Calculated properties

Q: What does DFT (PBEsol) give for Al4GaN5 [R-3m, rhombohedral]?
A: The K0 is 257 GPa.

Task: estimate the rVV10 result for HfZr2Se5S [Cm, monoclinic].
Answer: E_form -1.37 eV atom⁻¹

Task: estimate the PET-OMat-S (machine-learned potential) result for Ga4NAs2P [I-42m, tetragonal].
Answer: κl,avg (300 K) 25.34 W m-1 K-1, 300 K lattice thermal conductivity (LTC) transverse to the c axis 26.82 W m-1 K-1, κL along the c axis at room temperature 22.38 W m-1 K-1 and average lattice thermal conductivity of the isotopically pure crystal at room temperature 25.85 W m-1 K-1

Q: What does TPSS give for FeSi [Pm-3m, cubic]?
A: The mean atomic volume is 10.2 Å³ per atom.

Q: What does vdW-DF-cx give for Pb4C3Ge [I-42m, tetragonal]?
A: The density of states within about 0.2 eV of the Fermi energy is 0.113 states/eV per atom.

Q: What does DSH give for Cd2MnI5Cl [Cm, monoclinic] (+3% uniaxial strain parallel to [100])?
A: The highest spin moment of any atom is 4.704 μB.

Q: What does r2SCAN meta-GGA give for Zn2OS [Cm, monoclinic] (remark: without LO-TO splitting)?
A: The highest Γ-point phonon frequency is 490 cm^-1.

Q: What does HSE06 hybrid DFT give for Ba2Ag2PAs [Amm2, orthorhombic]?
A: The calculated band gap is 0.79 eV.